DFT results

Calculations on PdNiSi2 (palladium nickel silicide) [P4mm, #99] (at a pressure of 4.5 GPa) with optB88-vdW yield a calculated band gap of 0.00 eV.